According to GFN1-xTB (tight binding), Ga3AlAs3Sb (No. 8) (uniaxial [001] strain of +1.6%) has an energy difference ΔE with respect to the unstrained lattice of 1.419 meV per atom and a uniaxial stress (+ tensile, − compressive) of 1.170 GPa. At the LDA level, IrAg3N (No. 221) (remark: doubtful) shows a net spin moment of 0.00 μB per atom. According to PET-OMat-S+D3(BJ) (machine-learned potential), Al5P4As (Imm2) has a shear modulus (VRH average) of 44.83 GPa and an aggregate Young's modulus Y (VRH) of 114.3 GPa. According to MACE-MPA-0 (machine-learned potential), Ti2CO6 (No. 21) has a frequency of the lowest Γ-point optical mode (negative values denote imaginary frequencies) of -98.50 cm^-1. According to SevenNet-l3i5 (machine-learned potential), SnGe2Se3 (P3m1) has a frequency of the lowest Γ-point optical mode (negative values denote imaginary frequencies) of 46.22 cm^-1. At the GGA-PBEsol level, AuSbO2 (R-3m) shows a unit-cell parameter a of 3.600 Å, a c-axis lattice parameter of 18.20 Å, a mass per unit volume of 8.555 g/cc, a nearest-neighbor distance averaged over all atoms of 2.084 Å, a minimum first-shell coordination distance d_min of O of 2.006 Å and a d_max from O to its first coordination shell of 2.006 Å. At the GGA-PBE level, La5YO9 (No. 146) (+2.4% equibiaxial strain in (0001)) shows an average electron effective mass of 1.26 m_e. At the GGA-PBEsol level, LaRh3Si2 (P6/mmm) shows a mass per unit volume of 8.561 g/cc, a nearest-neighbor distance averaged over all atoms of 2.559 Å, a unit-cell parameter a of 5.569 Å, a c-axis lattice parameter of 3.639 Å and an average nearest-neighbor distance at the 4-coordinate Rh site of 2.428 Å. At the GGA-PBE level, ScGaAl2N4 (No. 111) shows a V/N of 12.0 A^3/atom. According to vdW-DF, γ′-Ni3Al (Pm-3m) (remark: doubtful: the smearing may have much effect on the result) has a net spin moment of 0.10 μB per atom. As measured, it has a saturation moment per atom of 0.0575 μB (L12). At the SCAN level, Ga2AlP3 (No. 8) (44% unlike-species pairs, Cm ordering) (remark: doubtful: it includes the strain energy of another functional's geometry) shows a total energy with respect to the Cm configuration with 39% unlike-atom pairs of 0.021 meV per atom. According to GGA-PBE, Na2TaNbO6 (No. 146) has a V/N of 12.3 A^3/atom. According to LDA, Sn2NF (No. 31) (under uniaxial strain of -3% in the [100] direction, other dimensions fixed) (remark: doubtful) has a calculated lowest direct bandgap of 0.354 eV. At the vdW-DF-cx+U level, SrHfO3 (No. 160) (remark: doubtful) shows a calculated bandgap of 3.76 eV. In experiments on SrHfO3 (cubic perovskite, Pm-3m), the band gap is 6.1 eV. At the optB88-vdW level, HfSTe (P3m1) (remark: without LO-TO splitting) shows a highest phonon wavenumber at q = 0 (without LO–TO splitting) of 272 cm^-1. At the PBE+U level, Cd2Zn2Se3Te (Pm) shows a directional harmonic mean hole mass ⟨1/m_h*⟩⁻¹ of 0.235 m_e. At the GGA-PBEsol level, TiSiC2 (No. 8) (fixed HfSiC2 cell) (remark: doubtful) shows an average electron effective mass of 0.97 m_e. At the rev-vdW-DF2 level, Sn2Si3C4Ge (No. 160) (under an applied pressure of 3 GPa) shows a density of states within about 0.2 eV of the Fermi energy of 0.192 states/eV per atom. At the LDA level, GaAlPSb (P3m1) (remark: without LO-TO splitting) shows a highest phonon wavenumber at q = 0 (without LO–TO splitting) of 385 cm^-1. According to RPBE, Hf2TiNbN4 (No. 47) has a density of states within about 0.2 eV of the Fermi energy of 0.385 states/eV per atom. According to MACE-MPA-0 (machine-learned potential), Ru2SnSi (No. 4) has a V/N of 15.5 A^3/atom. At the LDA level, PbGeO2 (No. 8) (under an applied pressure of 2 GPa) shows an average electron effective mass of 0.44 m_e. At the PET-MAD-S 1.6+D3(BJ) (machine-learned potential) level, GaTe (R3m) shows a frequency of the lowest Γ-point optical mode (negative values denote imaginary frequencies) of 48.44 cm^-1. According to GGA-PBE, HfZr3O8 (No. 38) (-0.5% equibiaxial strain in (001)) has a calculated bandgap of 4.17 eV.